[r2SCAN+rVV10] H-terminated Si(001)-(2×1) except at the reaction site, reaction BCl3(g) → BCl2* + Cl* (dissociative adsorption; BCl2 goes to the Ge atom and Cl to the Si atom) at the two atoms of one dimer (bare Si and bare Ge), 2.36 nm² cell: product-state bond length of the newly formed B–Ge bond = 2.05 Å, product-state bond length of the newly formed Cl–Si bond = 2.09 Å